{"compound": "rhombohedral Ge3 Mo4 Si1", "space_group": "R3", "system": "spin-orbit: if heavy", "method": "linear response in r2SCAN", "electron-phonon interaction constant λ": 1.03}
{"compound": "monoclinic Cr1 O6 Sb1 Ti1", "space_group": "P2/c", "method": "r2SCAN+U", "compression modulus [GPa]": 235}
{"compound": "cubic yttrium antimonide", "space_group": "F4̄3m", "method": "r2SCAN+rVV10", "theoretical E_g^dir [eV]": 1.70}
{"compound": "GeSiBr", "space_group": "P63/mmc", "system": "temperature: 300, bands: hse06, carriers: electrons, doping: 19", "method": "r2SCAN's bands fitted to HSE06's (with spin-orbit coupling)", "band-gap energy of the bands employed, from HSE06 with spin-orbit coupling (SOC) [eV]": 1.31}